Relaxed structures from a DFT study of W on Si's site at the perfect screw dislocation in Si (Fd-3m)

They can include metastable forms and reference structures, such as a clean host or a free molecule. Learned potentials proposed many of the starting structures, and made any amorphous part.

The host after the guest has left (Si576), relaxed in r2SCAN:
576
Lattice="20.3435 -18.8596 1.9249 19.8426 18.8596 -1.9245 0 0 15.3992" pbc="T T T"
Si 28.903 9.82 -0.918
Si 13.285 8.958 -0.704
Si 26.674 9.059 -0.71
Si 13.281 6.604 -0.633
Si 15.503 9.771 -0.565
Si 24.413 13.004 -0.566
Si 17.771 5.875 -0.466
Si 24.463 5.916 -0.515
Si 19.978 9.038 -0.496
Si 22.201 9.84 -0.529
Si 15.497 12.131 -0.545
Si 22.188 12.199 -0.485
Si 17.714 12.938 -0.46
Si 19.991 6.681 -0.449
Si 17.797 3.522 -0.324
Si 17.686 15.296 -0.34
Si 19.899 16.105 -0.304
Si 19.831 18.459 -0.064
Si 15.734 0.366 -0.031
Si 39.036 0.39 -0.008
Si 13.568 -0.448 0.05
Si 5.584 0.439 0.083
Si 28.738 0.379 0.288
Si 32.068 3.836 0.349
Si 24.621 -3.541 0.387
Si 13.502 -2.804 0.364
Si 5.478 2.782 0.358
Si 34.461 3.672 0.352
Si 26.838 -2.759 0.521
Si 7.712 3.504 0.607
Si 11.307 -6.01 0.737
Si 11.316 -3.693 0.654
Si 7.71 5.877 0.7
Si 29.137 -6.683 0.822
Si 9.926 6.647 1.044
Si 30.014 6.823 1.006
Si 9.926 9.01 0.96
Si 30.012 9.144 1.004
Si 9.057 -6.681 1.062
Si 31.356 -5.915 1.159
Si 31.331 -3.54 1.232
Si 27.828 3.641 1.19
Si 27.806 5.983 1.197
Si 12.163 9.755 1.175
Si 12.204 2.678 1.347
Si 14.414 5.841 1.338
Si 25.556 9.843 1.256
Si 25.547 12.209 1.312
Si 14.361 12.954 1.342
Si 6.757 -2.665 1.385
Si 33.529 -2.702 1.428
Si 16.637 6.643 1.433
Si 23.34 6.7 1.415
Si 16.628 8.999 1.374
Si 23.327 9.059 1.38
Si 18.849 9.806 1.425
Si 4.539 -3.491 1.501
Si 25.614 2.785 1.509
Si 14.427 3.485 1.488
Si 21.117 5.902 1.484
Si 18.835 12.163 1.459
Si 21.054 12.965 1.46
Si 10.281 -0.545 1.606
Si 33.375 -0.305 1.642
Si 18.924 2.737 1.634
Si 21.138 3.545 1.613
Si 21.02 15.321 1.592
Si 25.5 0.425 1.837
Si 35.637 0.421 1.837
Si 23.335 -0.381 1.916
Si 2.182 0.414 1.9
Si 12.402 0.357 1.885
Si 18.992 0.389 1.9
Si 16.785 -0.423 1.953
Si 6.668 -0.34 2.029
Si 19.135 -16.117 2.175
Si 21.352 -15.307 2.2
Si 21.283 -3.529 2.207
Si 16.836 -2.773 2.187
Si 23.493 -2.723 2.248
Si 35.566 2.769 2.209
Si 21.347 -12.952 2.336
Si 19.105 -6.669 2.343
Si 21.32 -5.88 2.349
Si 14.622 -3.569 2.297
Si 4.351 3.57 2.283
Si 23.565 -12.153 2.408
Si 16.974 -12.127 2.399
Si 16.916 -9.789 2.443
Si 23.564 -9.796 2.44
Si 19.13 -9.017 2.39
Si 14.64 -5.918 2.433
Si 14.771 -12.864 2.508
Si 25.785 -6.639 2.506
Si 10.149 -2.766 2.521
Si 25.784 -8.992 2.573
Si 28.028 -3.511 2.565
Si 31.084 3.738 2.584
Si 12.424 -9.04 2.661
Si 12.422 -6.701 2.656
Si 28.023 -5.876 2.688
Si 8.81 2.866 2.654
Si 28.806 0.564 2.8
Si 8.703 0.561 2.933
Si 31.129 6.045 2.876
Si 11.061 5.845 3.037
Si 28.881 9.888 2.977
Si 32.505 -6.754 3.08
Si 7.934 -5.863 3.056
Si 28.909 2.887 3.084
Si 13.28 8.992 3.148
Si 7.941 -3.494 3.163
Si 30.239 -2.778 3.183
Si 11.06 3.481 3.179
Si 13.288 6.63 3.221
Si 26.68 6.703 3.174
Si 26.669 9.069 3.165
Si 24.455 5.925 3.34
Si 19.975 9.033 3.349
Si 15.502 9.792 3.271
Si 22.199 9.833 3.317
Si 15.487 12.155 3.28
Si 24.409 12.994 3.274
Si 34.672 -3.529 3.356
Si 24.484 3.568 3.44
Si 17.765 5.867 3.38
Si 19.986 6.675 3.396
Si 22.186 12.192 3.361
Si 17.708 12.952 3.382
Si 36.896 -2.755 3.506
Si 3.388 -2.723 3.481
Si 15.569 2.699 3.47
Si 17.787 3.512 3.521
Si 17.674 15.313 3.499
Si 19.891 16.111 3.544
Si 22.264 2.767 3.554
Si 36.829 -0.394 3.719
Si 26.771 -0.334 3.71
Si 3.231 -0.382 3.814
Si 15.608 0.36 3.828
Si 22.291 0.417 3.828
Si 32.458 0.421 3.755
Si 39.05 0.397 3.803
Si 19.81 18.463 3.801
Si 13.38 -0.45 3.934
Si 20.101 -0.397 3.857
Si 5.397 0.432 3.898
Si 22.481 -16.096 4.096
Si 17.978 -15.321 4.11
Si 17.955 -3.555 4.129
Si 20.166 -2.747 4.102
Si 30.379 -0.556 4.103
Si 24.638 -3.487 4.234
Si 13.489 -2.791 4.216
Si 5.465 2.79 4.207
Si 34.503 3.525 4.237
Si 18.031 -12.965 4.298
Si 24.686 -12.936 4.335
Si 20.248 -12.172 4.28
Si 20.231 -9.812 4.317
Si 15.764 -6.694 4.347
Si 22.443 -6.655 4.298
Si 17.983 -5.906 4.263
Si 26.857 -2.666 4.345
Si 32.276 2.746 4.31
Si 15.775 -9.044 4.385
Si 22.452 -9.015 4.353
Si 24.665 -5.851 4.388
Si 13.555 -12.166 4.478
Si 26.91 -12.157 4.503
Si 13.552 -9.826 4.541
Si 26.91 -9.803 4.513
Si 11.254 -3.505 4.473
Si 7.651 3.68 4.492
Si 11.262 -5.875 4.582
Si 7.668 5.998 4.565
Si 29.145 -6.695 4.676
Si 29.14 -9.052 4.755
Si 29.999 6.755 4.84
Si 9.93 9.015 4.809
Si 9.04 -6.622 4.947
Si 9.922 6.659 4.888
Si 30.01 9.096 4.851
Si 31.397 -6.027 4.989
Si 31.404 -3.706 5.048
Si 12.16 9.766 5.048
Si 27.808 3.521 5.13
Si 27.804 5.9 5.074
Si 25.536 9.866 5.109
Si 6.766 -2.699 5.209
Si 12.215 2.649 5.225
Si 14.416 5.828 5.184
Si 16.629 9.002 5.213
Si 23.318 9.062 5.233
Si 25.529 12.223 5.169
Si 14.378 12.91 5.207
Si 4.545 -3.508 5.339
Si 33.58 -2.785 5.31
Si 14.438 3.468 5.342
Si 21.108 5.906 5.334
Si 16.639 6.642 5.279
Si 23.329 6.704 5.269
Si 18.852 9.808 5.271
Si 18.837 12.168 5.301
Si 21.06 12.969 5.307
Si 25.582 2.789 5.383
Si 21.027 15.328 5.435
Si 8.682 0.529 5.454
Si 18.918 2.74 5.479
Si 21.133 3.551 5.457
Si 33.644 -0.415 5.584
Si 6.562 -0.375 5.734
Si 18.969 0.389 5.729
Si 25.687 0.443 5.654
Si 35.814 0.378 5.725
Si 16.779 -0.427 5.758
Si 23.463 -0.373 5.754
Si 2.179 0.411 5.794
Si 12.298 0.327 5.881
Si 19.127 -16.112 5.997
Si 21.352 -15.314 6.035
Si 16.826 -2.775 6.029
Si 14.614 -3.578 6.144
Si 21.29 -3.527 6.059
Si 23.506 -2.716 6.105
Si 35.661 2.715 6.084
Si 4.345 3.565 6.135
Si 21.362 -12.958 6.189
Si 16.891 -12.192 6.241
Si 19.107 -9.041 6.241
Si 19.097 -6.685 6.197
Si 21.317 -5.883 6.2
Si 23.579 -12.159 6.261
Si 16.885 -9.836 6.292
Si 23.569 -9.802 6.29
Si 25.786 -6.66 6.349
Si 14.634 -5.928 6.276
Si 14.666 -12.981 6.351
Si 25.795 -9.022 6.416
Si 28.005 -3.511 6.383
Si 8.816 2.75 6.359
Si 31.116 3.502 6.414
Si 12.408 -9.05 6.487
Si 12.408 -6.7 6.46
Si 28.01 -5.878 6.528
Si 10.157 -2.874 6.521
Si 30.357 -0.59 6.618
Si 31.142 5.868 6.645
Si 10.261 -0.569 6.79
Si 28.887 9.845 6.827
Si 7.909 -5.843 6.937
Si 30.253 -2.897 6.894
Si 11.043 5.839 6.878
Si 32.501 -6.74 6.972
Si 11.026 3.474 7.001
Si 26.66 6.726 7.001
Si 13.287 8.953 6.989
Si 26.659 9.077 6.998
Si 7.906 -3.483 7.056
Si 28.917 2.758 7.067
Si 13.283 6.601 7.063
Si 15.507 9.763 7.124
Si 15.504 12.118 7.137
Si 24.411 13 7.141
Si 34.704 -3.597 7.226
Si 17.773 5.88 7.235
Si 24.447 5.925 7.19
Si 19.978 9.04 7.204
Si 22.203 9.838 7.176
Si 22.186 12.198 7.217
Si 17.717 12.933 7.237
Si 3.405 -2.727 7.324
Si 15.588 2.709 7.331
Si 24.456 3.57 7.306
Si 19.996 6.682 7.255
Si 36.91 -2.781 7.378
Si 22.244 2.766 7.404
Si 17.802 3.526 7.377
Si 17.69 15.29 7.359
Si 19.902 16.102 7.395
Si 32.395 0.325 7.48
Si 36.863 -0.43 7.639
Si 22.289 0.412 7.631
Si 19.833 18.454 7.64
Si 3.355 -0.382 7.673
Si 20.082 -0.401 7.682
Si 26.664 -0.379 7.693
Si 15.734 0.368 7.672
Si 39.052 0.386 7.686
Si 13.567 -0.445 7.753
Si 5.583 0.431 7.782
Si 22.471 -16.096 7.95
Si 20.154 -2.752 7.947
Si 18.029 -15.33 7.972
Si 17.942 -3.56 7.974
Si 28.785 0.525 7.954
Si 18.015 -12.977 8.134
Si 20.234 -12.178 8.118
Si 22.437 -6.666 8.146
Si 17.967 -5.915 8.111
Si 24.641 -3.511 8.084
Si 13.501 -2.802 8.069
Si 5.473 2.776 8.056
Si 34.516 3.474 8.074
Si 24.69 -12.939 8.196
Si 20.225 -9.822 8.162
Si 15.755 -9.07 8.233
Si 22.446 -9.022 8.198
Si 15.747 -6.714 8.196
Si 24.66 -5.87 8.233
Si 26.861 -2.707 8.216
Si 32.302 2.639 8.185
Si 13.527 -12.212 8.323
Si 7.708 3.499 8.305
Si 26.904 -12.14 8.402
Si 13.526 -9.848 8.38
Si 26.907 -9.79 8.39
Si 11.303 -6.005 8.448
Si 11.314 -3.689 8.361
Si 7.709 5.872 8.398
Si 29.139 -6.689 8.518
Si 29.143 -9.051 8.604
Si 9.924 6.639 8.742
Si 30.036 6.65 8.66
Si 9.923 8.999 8.656
Si 30.033 9.015 8.686
Si 9.05 -6.662 8.793
Si 31.356 -5.928 8.851
Si 31.349 -3.559 8.928
Si 27.761 3.671 8.949
Si 27.778 5.991 8.909
Si 12.162 9.737 8.87
Si 12.203 2.679 9.047
Si 14.413 5.843 9.038
Si 25.561 9.838 8.977
Si 25.546 12.205 9.023
Si 14.381 12.877 9.049
Si 6.755 -2.671 9.1
Si 16.637 6.645 9.133
Si 23.349 6.7 9.135
Si 16.626 9.002 9.075
Si 23.329 9.058 9.09
Si 18.848 9.804 9.127
Si 4.535 -3.494 9.205
Si 33.586 -2.847 9.154
Si 25.576 2.783 9.232
Si 14.427 3.486 9.188
Si 21.123 5.902 9.193
Si 18.833 12.161 9.161
Si 21.052 12.964 9.163
Si 10.278 -0.543 9.311
Si 18.926 2.738 9.339
Si 21.143 3.545 9.322
Si 21.017 15.319 9.296
Si 33.493 -0.515 9.386
Si 25.502 0.423 9.534
Si 23.336 -0.388 9.611
Si 2.182 0.409 9.601
Si 12.4 0.358 9.587
Si 18.99 0.387 9.601
Si 35.695 0.353 9.57
Si 16.782 -0.429 9.654
Si 6.665 -0.344 9.735
Si 19.149 -16.122 9.865
Si 21.36 -15.31 9.895
Si 21.275 -3.543 9.903
Si 16.831 -2.781 9.887
Si 23.485 -2.732 9.944
Si 35.654 2.701 9.94
Si 21.343 -12.955 10.036
Si 19.087 -6.7 10.041
Si 21.305 -5.897 10.046
Si 14.617 -3.584 9.997
Si 4.348 3.564 9.983
Si 16.883 -12.217 10.086
Si 23.562 -12.157 10.107
Si 16.876 -9.858 10.137
Si 23.563 -9.8 10.138
Si 19.097 -9.057 10.087
Si 14.631 -5.938 10.133
Si 14.661 -13.022 10.188
Si 25.783 -6.646 10.202
Si 10.146 -2.764 10.226
Si 25.781 -8.999 10.271
Si 28.024 -3.527 10.251
Si 31.165 3.433 10.282
Si 12.417 -9.086 10.358
Si 12.416 -6.737 10.354
Si 28.018 -5.891 10.382
Si 8.806 2.866 10.354
Si 28.801 0.527 10.471
Si 31.184 5.794 10.51
Si 8.699 0.563 10.636
Si 11.059 5.844 10.737
Si 28.934 9.765 10.695
Si 32.507 -6.778 10.772
Si 7.939 -5.878 10.789
Si 28.917 2.83 10.778
Si 7.942 -3.502 10.881
Si 30.234 -2.827 10.867
Si 11.057 3.48 10.879
Si 13.285 6.628 10.922
Si 26.719 6.685 10.919
Si 13.278 8.989 10.851
Si 26.687 9.047 10.883
Si 15.503 9.778 10.985
Si 22.197 9.833 11.023
Si 15.491 12.135 11.006
Si 24.407 12.992 10.979
Si 34.715 -3.638 11.074
Si 17.763 5.869 11.083
Si 24.48 5.917 11.059
Si 19.986 6.675 11.101
Si 19.974 9.031 11.053
Si 22.184 12.191 11.065
Si 17.71 12.939 11.093
Si 36.91 -2.789 11.224
Si 3.385 -2.725 11.185
Si 15.567 2.698 11.171
Si 17.785 3.513 11.223
Si 24.491 3.56 11.174
Si 17.679 15.297 11.217
Si 22.268 2.763 11.269
Si 19.892 16.106 11.253
Si 26.771 -0.365 11.4
Si 32.514 0.23 11.405
Si 3.229 -0.383 11.518
Si 36.851 -0.43 11.461
Si 15.605 0.357 11.528
Si 22.294 0.411 11.526
Si 39.061 0.381 11.52
Si 19.814 18.457 11.517
Si 13.378 -0.456 11.633
Si 20.102 -0.403 11.554
Si 5.394 0.433 11.603
Si 22.478 -16.101 11.798
Si 18.025 -15.346 11.826
Si 17.95 -3.568 11.826
Si 20.161 -2.756 11.799
Si 30.37 -0.618 11.762
Si 24.627 -3.504 11.928
Si 13.486 -2.799 11.914
Si 5.462 2.79 11.909
Si 34.52 3.478 11.928
Si 18.002 -12.989 11.989
Si 24.683 -12.943 12.033
Si 20.223 -12.184 11.972
Si 20.219 -9.826 12.012
Si 22.441 -9.026 12.048
Si 15.755 -6.724 12.043
Si 22.433 -6.667 11.994
Si 17.973 -5.923 11.96
Si 26.846 -2.697 12.033
Si 32.369 2.502 12.025
Si 15.759 -9.081 12.08
Si 24.654 -5.867 12.084
Si 13.546 -12.246 12.17
Si 26.906 -12.166 12.2
Si 13.542 -9.89 12.231
Si 26.904 -9.814 12.211
Si 11.252 -3.521 12.169
Si 7.649 3.681 12.194
Si 11.264 -5.895 12.275
Si 7.667 5.998 12.265
Si 29.135 -6.717 12.371
Si 29.134 -9.069 12.451
Si 9.927 9.015 12.511
Si 30.143 6.475 12.616
Si 9.921 6.659 12.589
Si 30.075 8.905 12.57
Si 9.067 -6.706 12.651
Si 31.392 -6.071 12.681
Si 31.392 -3.764 12.735
Si 27.869 5.825 12.806
Si 12.158 9.764 12.753
Si 25.544 9.86 12.812
Si 6.764 -2.694 12.912
Si 12.212 2.648 12.924
Si 27.881 3.446 12.856
Si 14.412 5.829 12.886
Si 16.627 8.999 12.926
Si 23.323 9.059 12.934
Si 25.535 12.217 12.867
Si 14.372 12.91 12.93
Si 4.544 -3.508 13.042
Si 33.593 -2.906 12.995
Si 14.434 3.468 13.042
Si 21.112 5.903 13.035
Si 16.635 6.64 12.984
Si 23.335 6.701 12.972
Si 18.85 9.804 12.975
Si 18.837 12.163 13.009
Si 21.059 12.969 13.01
Si 25.624 2.758 13.102
Si 21.029 15.326 13.141
Si 33.657 -0.579 13.242
Si 8.682 0.53 13.155
Si 18.915 2.737 13.18
Si 21.13 3.548 13.162
Si 6.561 -0.372 13.437
Si 18.97 0.385 13.426
Si 25.692 0.409 13.355
Si 35.774 0.364 13.439
Si 16.779 -0.431 13.455
Si 23.462 -0.386 13.452
Si 2.18 0.41 13.502
Si 12.297 0.326 13.578
Si 19.139 -16.128 13.724
Si 21.356 -15.323 13.747
Si 16.824 -2.78 13.725
Si 14.612 -3.588 13.839
Si 21.286 -3.535 13.757
Si 23.502 -2.73 13.803
Si 35.62 2.723 13.814
Si 4.346 3.568 13.84
Si 21.35 -12.967 13.882
Si 16.877 -12.212 13.944
Si 19.101 -9.051 13.938
Si 19.092 -6.693 13.894
Si 21.312 -5.892 13.897
Si 23.567 -12.17 13.955
Si 16.88 -9.849 13.99
Si 23.555 -9.817 13.987
Si 25.762 -6.693 14.046
Si 14.631 -5.941 13.971
Si 14.652 -13.009 14.065
Si 25.78 -9.046 14.114
Si 12.405 -6.724 14.15
Si 27.954 -3.578 14.074
Si 8.816 2.752 14.06
Si 12.414 -9.081 14.174
Si 27.981 -5.926 14.224
Si 10.159 -2.878 14.214
Si 31.364 2.293 14.226
Si 30.255 -0.761 14.274
Si 10.262 -0.573 14.484
Si 7.919 -5.861 14.614
Si 30.196 -3.027 14.577
Si 11.043 5.841 14.58
Si 31.32 5.888 14.641
Si 32.497 -6.743 14.68
Si 7.912 -3.496 14.742
Si 11.027 3.475 14.702
Si 26.685 6.705 14.693
Si 28.989 2.537 14.75
Si 32.271 0.217 14.949
Si 34.69 -3.593 14.959
Si 3.405 -2.724 15.025
Si 15.584 2.707 15.028
Si 24.471 3.56 15
Si 36.899 -2.778 15.084
Si 22.253 2.764 15.101
Si 36.84 -0.422 15.344
Si 22.295 0.412 15.328
Si 26.613 -0.452 15.407
Si 3.359 -0.38 15.376
Si 20.087 -0.398 15.379
Si 20.162 -2.745 15.645
Si 22.475 -16.096 15.66
Si 18.005 -15.339 15.688
Si 17.95 -3.547 15.672
Si 18.017 -12.978 15.835
Si 20.234 -12.183 15.814
Si 22.427 -6.677 15.846
Si 17.982 -5.896 15.809
Si 24.686 -12.937 15.894
Si 20.221 -9.826 15.861
Si 15.788 -9.029 15.932
Si 22.44 -9.031 15.897
Si 15.764 -6.684 15.894
Si 24.647 -5.892 15.933
Si 13.608 -12.106 16.05
Si 26.903 -12.138 16.102
Si 13.562 -9.771 16.08
Si 26.905 -9.789 16.091
Si 29.142 -9.046 16.307
